Crystal, Symmetry, Functional, B/G ratio, Longitudinal sound velocity v_L [km/s], Shear wave velocity [km/s], v_m [km/s], Debye temperature [K], Minimal lattice thermal conductivity (k_min) [W/m-K]
CuC10O2N2H8S2, P-1, r²SCAN+rVV10, 2.25, 3.37, 1.78, 1.99, 270, 0.80